First-principles data

At the DFT (PBEsol) level, BaRh2Sn in R-3m, No. 166 (-1.5% [0001] uniaxial strain) shows a lowest ω_opt(Γ) (< 0 if imaginary) of 58.42 cm⁻¹.